We ran DFT-r2SCAN on a neutral vacancy on the silver sublattice (next to 8 Ag and 4 Au) in AuAg9InSn (P4mm) (24-atom cell) and found that its mean density of states in a window of roughly ±0.4 eV centred on EF is 0.299 states/eV per atom.

When Ag substituting for Sr in cubic SrF2 (Fm-3m) (1 in 8) is calculated with DFT-PBEsol, the total spin moment per cell is 1 μ_B and the highest spin moment of any atom is 0.534 μ_B.

We ran DFT-PBEsol on a neutral vacancy on the aluminum sublattice in a sheet of magnesium aluminum hydride (44-atom cell) (remark: doubtful) and found that its E_vac − E_VBM is 5.6 eV.

We ran DFT-PBEsol on a (100) slab of ThFe2CSi (Cmcm) (5.8 Å film) and found that its surface energy is 2.6 J/m^2.

We ran DFT-PBE on face-centered cubic aluminum and found that its unit-cell parameter a is 4.041 Å. In experiments on it, a = 4.049 Å (cubic, 300 K).

When Y2Al3In3N8 (R-3m) is calculated with DFT-PBE (remark: doubtful: it includes the strain energy of another functional's geometry), the energy relative to the composition-weighted average of YIn3N4 and YAl3N4 in their R-3m forms is 73.42 meV/atom.

When the (010) surface of Cd4S2SeTe (Cm) (8.6 Å film) is calculated with DFT-r2SCAN, the calculated Eg (direct) is 1.965 eV.

We ran PET-MAD-S 1.6 (machine-learned potential) on YSc2N3 (P-3m1) and found that its K0 is 172 GPa.

We ran DFT-PBEsol on a neutral vacancy on the magnesium sublattice in InGaMgO4 (R3m) (28-atom cell) and found that its average outward relaxation of the first-neighbor shell around the defect is 0.134 Å and its maximum host-atom displacement is 0.159 Å.

When the neutral carbon self-interstitial in cubic dititanium carbide (24-atom cell) is calculated with PW91, the mean density of states in a window of roughly ±0.4 eV centred on EF is 0.530 states/eV per atom.

When a (010) slab of RuIrO4 (Cmmm) (12.6 Å film) is calculated with DFT-r2SCAN, the surface energy is 1.6 J/m^2.

We ran DFT-PBE on a (100) slab of TiTaGe2Si2 (C2) (6.5 Å film) and found that its mean density of states in a window of roughly ±0.2 eV centred on EF is 0.578 states/eV per atom.

When a (11-20) slab of BaSrF4 (R-3m) (8.6 Å film) is calculated with revTPSS, the E_vac − E_VBM is 6.5 eV.

We ran DFT-r2SCAN on a (100) slab of NbPSe (Immm) (3.4 Å film) and found that its mean density of states in a window of roughly ±0.2 eV centred on EF is 0.792 states/eV per atom.

When YScInN3 (P3m1) is calculated with DFT-HSE06, the calculated width of the largest electronic gap close to EF is 2.206 eV and the calculated energy of the lowest unoccupied state relative to the highest occupied state is 2.206 eV.

We ran PET-OMat-S (machine-learned potential) on Ge3Si7 (Imm2) and found that its K0 is 77 GPa.